Computed values

Ir(111) (clean surface), C atom (in C5H5; bonded to H and 2 C, and to Ir of the surface; C-C 1.43 to 1.49 Å, C-surface Ir 2.18 Å; one of 4 alike) of the adsorbed product of the step RuCp2 → Ru(C5H5)* + C5H5*, areal coverage of 0.98 per square nanometer by r²SCAN on r²SCAN+rVV10 geometries (remark: the product may have lower forms) => Bader atomic charge q(C) in the electronic ground state -0.09 e, Bader charge on C in the core-hole state, including the charge of the hole -1.15 e, adsorbate Bader electron gain in the core-hole state (overstates charge transfer) 0.89
gaseous di-sec-butylamine (HNsBu2), C atom (bonded to 3 H and C; the 2nd highest in binding energy of 3 such), isolated molecular species by r²SCAN on r²SCAN+rVV10 geometries => Bader atomic charge q(C) in the electronic ground state -0.07 e, Bader charge on C in the core-hole state, including the charge of the hole -1.11 e